Calculated properties

We ran r2SCAN+rVV10 on a free-standing (001) slab of monoclinic (P21/c) Hf0.5Zr0.5O2 with 6 cation layers (Hf and Zr planes interleaved one by one, at the film's relaxed in-plane lattice constants, as-cut reference areas, both faces bare) (remark: not checked against measurements; the film left that phase as it relaxed, and what it became depends on the search) and found that its surface excess energy per unit area relative to the parent crystal, averaged over both sides is 1.434 J m⁻², its E_rel (reference: bulk monoclinic P21/c) is 397.3 meV per cation and its absolute vacuum-level difference between the two surfaces is 0.00 eV.